First-principles data

We ran PET-MAD, by classical dynamics on monoclinic LiY₂SbO₆ in P2₁/c (element: Li, temperature: 1000, vacancies: 2) (remark: an upper limit) and found that its log₁₀ of the lithium self-diffusion coefficient (or its upper limit) from molecular dynamics with a universal machine-learning potential at 1000 K with 2% of Li sites vacant is -7.45 cm²/s and its log₁₀ σ_Li (ionic, 1000 K, 2% of Li sites vacant, universal-potential MD, value or upper limit) is -3.28 S/cm.